Computed values

Task: estimate the DFT-r2SCAN result for YGa₄ScN₆ (P3m1, #156) (in the unit cell of YGa₄AlN₆).
Answer: lowest optical phonon at the zone centre (negative if imaginary) -30.09 cm⁻¹, mean electronic relative permittivity 5.861, long-wavelength refractive index (mean over directions) 2.421 and birefringence (extraordinary less ordinary index) -0.066

Q: What does DFT-PBEsol give for Rb₃ClBr₂ (P3̄m1, #164) (in the unit cell of Cs₃ClBr₂)?
A: The lowest optical phonon at the zone centre (negative if imaginary) is 31.13 cm⁻¹.

Task: estimate the PET-OMat-S (machine-learned potential) result for Mg₃SSeTe (Imm2, #44).
Answer: lowest optical phonon at the zone centre (negative if imaginary) 55.37 cm⁻¹

Q: What does HSE06+D3 give for GeIBr2 (C2/m) (at 6 GPa)?
A: The lowest optical phonon at the zone centre (negative if imaginary) is 35.57 cm⁻¹.